First-principles data

ZrTaNb2N4 (zirconium tantalum niobium nitride) (space group Pmm2, no. 25), +1.2% biaxial strain in the (001) plane
functional: PBEsol
longest distance from Ta to its first shell of neighbours: 2.216 Å
strain normal to the (001) plane: -0.762 %